Calculated properties

rev-vdW-DF2//r²SCAN+rVV10 predicts that the ligand transfer F* + SiHCl3 → Cl* + SiHFCl2, which hands Cl to a top Zn atom (originally bonded to 4 F and 1 O) on fluorinated wurtzite ZnO (10-10) surface with an F coverage of 11.9 nm⁻² (cell area 1.34 nm²) (remark: r2SCAN+rVV10 missed its lab check on barriers; a higher saddle may lie on the way; the by-product is still bonded; the saddle covers only a later part of the step; the saddle covers only part of the step; the surface is metastable, as it has a lower form) has a reverse barrier (from the adsorbed products) of 0.09 eV.
RPBE//r²SCAN+rVV10 predicts that the reaction Ti(NMe2)4 → Ti(NMe2)3* + NMe2* (dissociative adsorption) on Ru(0001) with an ordered (2×2) adlayer of hcp-site O at θ = 1/4 (surface supercell of 1.01 nm²) (remark: r2SCAN+rVV10 missed its lab check on barriers; a higher saddle may lie on the way; crowded by its periodic images; other bonds change too; the saddle covers only a later part of the step; the saddle covers only part of the step) has a reverse barrier of 0.18 eV.
rev-vdW-DF2//r²SCAN+rVV10 gives the ligand transfer Cl* + SiI(CH3)3 → I* + SiCl(CH3)3, which hands I to a top Hf atom (originally bonded to 4 O and 3 Cl) on HfO2(-111) (monoclinic, chlorinated surface, 9.2 Cl/nm²) (cell area 1.31 nm²) (remark: r2SCAN+rVV10 missed its lab check on barriers; a far lower form of the product probably exists; a lower path may exist; includes the strain of a crowded layer) a reverse barrier (from an intermediate) of 0.30 eV.
RPBE//r²SCAN+rVV10 predicts that the etch step (*Ge)2(*GeH)SiF + HF(g) + H2O(g) → (*Ge)(*GeH)SiF2 + *GeH + H2O(g) (HF breaking the Si-Ge back bond, with H2O as the proton's relay) on (100)-oriented Si0.5Ge0.5 with a 2×1 surface whose dimer atoms each carry one H (cleavage of the 2.39 Å bond of the Si initially coordinated by F at 1.61 Å and Ge at 2.38, 2.39 and 2.45 Å, cell area 1.22 nm²) (remark: r2SCAN+rVV10 missed its lab check on barriers; a higher saddle may lie on the way; one random arrangement of the alloy; the saddle covers only a later part of the step; the saddle covers only part of the step) has a reverse barrier (from the adsorbed products) of 1.25 eV.
r²SCAN+rVV10 gives the reaction AsH2* + H* → AsH* + H2(g) (elimination from an adsorbed fragment; the group's H leaves with the other site's H) at the two atoms of one dimer (Ge-AsH2 and Ge-H) on otherwise H-covered Ge(001)-2×1 (2.56 nm² cell) (remark: not checked against measurements; the path's product lies well above the lowest) a reverse barrier (from the adsorbed products) of 0.05 eV.
ωB97M-V//r²SCAN+rVV10 predicts that the reaction Ga(C2H5)3(g) + NH2* → NH(Ga(C2H5)2)* + C2H6(g) (exchange with a surface group; the two bonds swap partners) at a surface Al atom on otherwise H-covered AlN(0001) (H on three top atoms in four, a neighbouring Al bears H, 1.00 nm² cell) (remark: not checked against measurements; a higher saddle may lie on the way; a lower path may exist; the saddle covers only a later part of the step; the saddle covers only part of the step; the saddle may be that of another motion; the surface rearranged as it relaxed) has a reverse barrier (from an intermediate) of 1.90 eV.
HISS predicts that an O3≡Si• dangling bond near the SiO2/Si0.5Ge0.5(001) interface, with the Si0.5Ge0.5 pseudomorphically strained to Si (3.6 Å into the amorphous SiO2 from interface 2, total charge 0, reaction: Si-H + NH3 → Si-NH2 + H2) (remark: one path at one site in one model; an end point may not be fully relaxed; the products have a lower arrangement; not checked against measurements) has a reverse barrier of 1.81 eV.
ωB97M-V//r²SCAN+rVV10 with a CCSD(T) cluster correction gives the etch step (*N)2(*NH)Si(NH2) + HF(g) + NH3(g) → (*N)(*NH)SiF(NH2) + *NH + NH3(g) (HF breaking the Si-N back bond (to *N), with NH3 as the proton's relay) on (0001) surface of β-Si3N4 with 6.0 NH2 nm⁻² and 6.0 NH nm⁻² (cell area 1.50 nm²) (remark: r2SCAN+rVV10 missed its lab check on barriers) a reverse barrier (from an intermediate) of 0.41 eV.
r2SCAN predicts that model 3 of the (Si2O)≡Si• dangling bond near the Si(001)/SiO2 interface (0.7 Å into the Si from interface 2, total charge -1, reaction: Si-H + H in a bond of the channel → bare Si + H2) (remark: one path at one site in one model; the bonds that change differ from those named; more than one step, with one saddle converged; the products have a lower arrangement; the same calculation in HSE06 missed its lab check) has a reverse barrier of 0.14 eV.
r²SCAN+rVV10 gives the reaction AlMe2* → AlMe* + Me* (further dissociation; following AlMe3 → AlMe2* + Me*; the grafted Al is bonded to three O of the surface) on uncovered (0001) face of alpha-phase Al2O3 (surface supercell of 1.37 nm²) (remark: not checked against measurements; other bonds change too) a reverse barrier of 0.37 eV.
r²SCAN+rVV10 gives the reaction O-H* + TaCl5 → O-TaCl4* + HCl (first ligand exchange) on hydroxyl-terminated hexagonal La2O3(0001) with a surface OH density of 10.0 nm⁻² (surface supercell of 1.20 nm²) (remark: this method missed its lab check on barriers; a higher saddle may lie on the way; the saddle covers only a later part of the step; the saddle covers only part of the step; the saddle may be that of another motion) a reverse barrier (from the adsorbed products) of 0.04 eV.
HSE06-D3(BJ)//r²SCAN+rVV10 predicts that the etch step *Ga + *OH + HBr(g) → *Ga-Br + H2O(g) (HBr turning OH into H2O) on OH/H2O-terminated GaN(0001) (3:1 ratio, one ligand on every top Ga) (cell area 1.05 nm²) (remark: not checked against measurements; a higher saddle may lie on the way; other bonds change too; the polar slab has an unscreened field; the saddle covers only a later part of the step; the saddle covers only part of the step; the saddle may be that of another motion; the surface is metastable, as it has a lower form) has a reverse barrier (from the adsorbed products) of 0.10 eV.